Simulation summary

tetragonal FeAlGe (space group P4<sub>2</sub>/mmc) | DFT (PBEsol) | heat of formation -0.2 eV per atom